DFT results

* GeHfSiO₆ in P2: PBE+rVV10L (remark: doubtful: it includes the strain energy of another functional's geometry) formation energy referenced to the C222 phases of GeSi₂O₆ and GeHf₂O₆ -2.962 meV atom⁻¹